{"formula": "Hf4N", "sg": "Pm-3m, #221", "xc": "r2SCAN", "density ρ [g/cc]": 13.32, "formation energy ΔEcp relative to the most competing phases [meV per atom]": 82, "energy of cohesion [eV per atom]": 6.81, "DOS at the Fermi level [per eV per atom]": 0.86}
{"formula": "Sc3BO6", "sg": "Cmc2_1, #36", "xc": "r2SCAN+rVV10", "density ρ [g/cc]": 4.01, "formation energy ΔEcp relative to the most competing phases [meV per atom]": 47, "energy of cohesion [eV per atom]": 7.18}
{"formula": "Li2CoGa", "sg": "I-4m2, #119", "xc": "r2SCAN", "density ρ [g/cc]": 4.53, "formation energy ΔEcp relative to the most competing phases [meV per atom]": 149, "energy of cohesion [eV per atom]": 2.77, "DOS at the Fermi level [per eV per atom]": 0.38}
{"formula": "LiHf2ZrN4", "sg": "P4/mmm, #123", "xc": "r2SCAN", "density ρ [g/cc]": 9.50, "formation energy ΔEcp relative to the most competing phases [meV per atom]": 58, "energy of cohesion [eV per atom]": 6.66, "DOS at the Fermi level [per eV per atom]": 0.12}
{"formula": "PrNiSi", "sg": "I4_1md, #109", "xc": "r2SCAN", "density ρ [g/cc]": 6.36, "formation energy ΔEcp relative to the most competing phases [meV per atom]": -9, "DOS at the Fermi level [per eV per atom]": 0.79}
{"formula": "LiNdTe5Se", "sg": "Pmmn, #59", "xc": "vdW-DF3-opt2", "density ρ [g/cc]": 6.15, "formation energy ΔEcp relative to the most competing phases [meV per atom]": 64, "DOS at the Fermi level [per eV per atom]": 0.31}
{"formula": "Zn4SeS3", "sg": "P6_3mc, #186", "xc": "r2SCAN", "density ρ [g/cc]": 4.45, "formation energy ΔEcp relative to the most competing phases [meV per atom]": 8, "energy of cohesion [eV per atom]": 3.10}
{"formula": "Li2TiWN4", "sg": "Pc, #7", "xc": "r2SCAN", "density ρ [g/cc]": 5.14, "energy of cohesion [eV per atom]": 5.45}
{"formula": "RbLi2I2Br", "sg": "Imm2, #44", "xc": "r2SCAN", "density ρ [g/cc]": 3.33, "formation energy ΔEcp relative to the most competing phases [meV per atom]": 23, "energy of cohesion [eV per atom]": 2.89}
{"formula": "Ga8Te7Se5", "sg": "Pm, #6", "xc": "r2SCAN+rVV10", "density ρ [g/cc]": 5.01, "formation energy ΔEcp relative to the most competing phases [meV per atom]": 18, "energy of cohesion [eV per atom]": 3.26}
{"formula": "NaAlCr4O8", "sg": "F-43m, #216", "xc": "r2SCAN+U", "density ρ [g/cc]": 4.40, "formation energy ΔEcp relative to the most competing phases [meV per atom]": 50}
{"formula": "La2Rh3Ga9", "sg": "Cmcm", "xc": "r2SCAN", "density ρ [g/cc]": 8.25, "formation energy ΔEcp relative to the most competing phases [meV per atom]": -21, "energy of cohesion [eV per atom]": 4.30, "DOS at the Fermi level [per eV per atom]": 0.32}
{"formula": "Ca3Y2Te3Se2", "sg": "R3m, #160", "xc": "r2SCAN+rVV10", "density ρ [g/cc]": 4.95, "formation energy ΔEcp relative to the most competing phases [meV per atom]": 27, "energy of cohesion [eV per atom]": 4.78, "DOS at the Fermi level [per eV per atom]": 0.19}
{"formula": "MgCd2P2", "sg": "P-3m1", "xc": "r2SCAN", "density ρ [g/cc]": 5.01, "formation energy ΔEcp relative to the most competing phases [meV per atom]": 59, "energy of cohesion [eV per atom]": 2.44}
{"formula": "AlRh2O6", "sg": "P42/mnm", "xc": "r2SCAN", "density ρ [g/cc]": 6.15, "energy of cohesion [eV per atom]": 5.02, "DOS at the Fermi level [per eV per atom]": 0.313}
{"formula": "NaCu2O4", "sg": "I4_1/a, #88", "xc": "r2SCAN+U", "density ρ [g/cc]": 4.55, "DOS at the Fermi level [per eV per atom]": 0.382}
{"formula": "MoO3", "sg": "Pna2_1, #33", "xc": "r2SCAN+U", "density ρ [g/cc]": 4.42, "formation energy ΔEcp relative to the most competing phases [meV per atom]": -37, "measured": "MoO3 (orthorhombic, Pnma): density 4.71 g/cm³"}
{"formula": "MgIn2SnAs4", "sg": "I-42m", "xc": "r2SCAN+rVV10", "density ρ [g/cc]": 5.03, "formation energy ΔEcp relative to the most competing phases [meV per atom]": 0, "energy of cohesion [eV per atom]": 3.23}
{"formula": "calcite-type FeBO3", "sg": "R-3c, #167", "xc": "r2SCAN+U", "density ρ [g/cc]": 4.23, "formation energy ΔEcp relative to the most competing phases [meV per atom]": -20, "measured": "density 4.28 g/cm³ (trigonal, 298 K, X-ray density)"}
{"formula": "NaTaVCo2Sb3", "sg": "P3m1, #156", "xc": "r2SCAN", "density ρ [g/cc]": 7.58, "energy of cohesion [eV per atom]": 4.13}
{"formula": "HgSe", "sg": "P-3m1, #164", "xc": "rev-vdW-DF2", "density ρ [g/cc]": 7.92, "formation energy ΔEcp relative to the most competing phases [meV per atom]": 117, "DOS at the Fermi level [per eV per atom]": 0.05, "measured": "HgSe (zincblende, F-43m): density 8.27 g/cm³"}
{"formula": "Na3(CN2)(N3)", "sg": "Pm-3m, #221", "xc": "r2SCAN", "density ρ [g/cc]": 2.06, "formation energy ΔEcp relative to the most competing phases [meV per atom]": 17, "energy of cohesion [eV per atom]": 4.24}
{"formula": "Be7GeN6", "sg": "C222, #21", "xc": "r2SCAN", "density ρ [g/cc]": 3.53, "formation energy ΔEcp relative to the most competing phases [meV per atom]": 95, "energy of cohesion [eV per atom]": 5.22}
{"formula": "Sc3AlO", "sg": "Pm-3m, #221", "xc": "r2SCAN", "density ρ [g/cc]": 3.54, "formation energy ΔEcp relative to the most competing phases [meV per atom]": -39, "energy of cohesion [eV per atom]": 5.27, "DOS at the Fermi level [per eV per atom]": 0.64}